Calculated properties

At the r2SCAN level, a random substitutional alloy of SrMo<sub>0.75</sub>Cr<sub>0.25</sub>O<sub>4</sub> [I4<sub>1</sub>/a, #88] shows an average Mo–O nearest-neighbor distance of 1.77 Å and an average Cr–O nearest-neighbor distance of 1.65 Å.
According to r2SCAN+rVV10 with HSE06 band edges, interstitial Cd (Cd<sub>i</sub>) in HgCd<sub>2</sub>S<sub>3</sub> [Cmc2<sub>1</sub>, #36] (growth conditions most conducive to defect formation) (remark: further charges may be stable) has a midgap formation energy of 1.02 eV.
According to HSE06, a (101)-oriented surface of Sr<sub>5</sub>Bi<sub>2</sub>O<sub>2</sub> [P4/mmm, #123] (outermost layer half a layer of Bi, subsurface Sr, from the bulk band edges) has a valence band maximum below the vacuum level of 3.63 eV.
At the r2SCAN+rVV10 level, Sr2AuAl [R3m] shows an E<sub>exf</sub> of 36.3 meV/Å^2, an energy of exfoliation of 160 meV/atom, a N(E<sub>F</sub>) of the monolayer of 0.37 per eV per atom, a work function of the layer of 2.63 eV and a monolayer thickness excluding van der Waals radii of 3.97 Å.
According to r2SCAN, a (100)-oriented surface of chiolite (Na<sub>5</sub>Al<sub>3</sub>F<sub>14</sub>) (outermost layer 2 Na, subsurface half a layer of F and 2 F) has a change in distance of the outermost Na atoms from the slab midplane on relaxation of -0.29 Å.
At the r2SCAN with HSE06 band edges level, a substitutional Al impurity at the Zn site (Al<sub>Zn</sub>) in BaZnGaF<sub>7</sub> [P2<sub>1</sub>/c, #14] shows a no. of unpaired e⁻ (charge +1) of 0.00, a no. of unpaired e⁻ (charge 0) of 1 and a no. of unpaired e⁻ (charge -1) of 0.00.
According to r2SCAN, a (001)-oriented surface of Sc<sub>3</sub>IrO [Cmcm, #63] (outermost layer ScIr, subsurface Sc and, on the other side, outermost layer Sc, subsurface O) has an average surface energy of the two slab faces of 1.66 J/m² and a mean surface stress (f<sub>xx</sub> + f<sub>yy</sub>)/2 (tension positive) of 1.2 N/m.
At the r2SCAN+rVV10 with HSE06 band edges level, N on Se's site in Cd2SeS [P-4m2] (remark: further charges may be stable) shows a (0/-) CTL above the VBM of 0.42 eV and a (0/-) CTL below the CBM of 1.34 eV.
At the HSE06 level, a substitutional Ge impurity at the Sb site (Ge<sub>Sb</sub>) in half-Heusler YPdSb shows a (0/-) CTL above the VBM of 0.01 eV and a (0/-) CTL below the CBM of 0.42 eV.
According to HSE06, a (01-15)-oriented surface of Ba<sub>2</sub>CaC<sub>6</sub>O<sub>6</sub>N<sub>6</sub> [R-3, #148] (outermost layer O, subsurface O and N, from the bulk band edges) has an electron affinity (EA) of 1.13 eV.
According to r2SCAN+rVV10, a (130)-oriented surface of Ca<sub>3</sub>As<sub>4</sub> [Fdd2, #43] (outermost layer half a layer of As, subsurface 2 Ca (out of 3 Ca) and 2 As, from the bulk band edges) has an electron affinity (EA) of 3.42 eV.
According to r2SCAN+rVV10, a hole trapped by its own lattice distortion in rock-salt PbSe [Fm-3m, #225] (remark: no self-trapped carrier was found) has a polaron self-trapping energy of 0.00 eV.
At the r2SCAN with HSE06 band edges level, Mg on Al's site in SrGaAlS4 [P4/nbm] (remark: further charges may be stable) shows a 0–0 transition energy for electron capture starting from charge state 0 of 2.79 eV, a Franck–Condon shift for electron capture at charge 0 of 0.69 eV, a ⟨ħω⟩ (e⁻ capture, initial q = 0) of 30 meV, a lower limit on the Huang–Rhys factor for electron capture by a center of charge 0 of 23.1, a classical barrier for nonradiative electron capture in the 0 charge state of 1.59 eV and an emission peak energy for radiative electron capture in charge state 0 of 2.10 eV.
At the r2SCAN+rVV10 with HSE06 band edges level, a substitutional F impurity at the Se site (F<sub>Se</sub>) in Sr<sub>2</sub>GaAlSe<sub>5</sub> [Cmc2<sub>1</sub>, #36] (crystallographic site 4a located at 0, 0.28, 0.02) shows a (+/0) CTL above the VBM of 2.24 eV and a (+/0) CTL below the CBM of 0.03 eV.
According to HSE06, a (100)-oriented surface of MgZnS<sub>2</sub> [P-4m2, #115] (outermost layer ZnS, subsurface MgS, from the bulk band edges) has a valence band maximum below the vacuum level of 7.29 eV.
At the r2SCAN level, a random substitutional alloy of Ti<sub>0.25</sub>Mg<sub>0.75</sub>B<sub>2</sub> [P6/mmm, #191] shows an average volume per atom of 9.2 Å3/atom.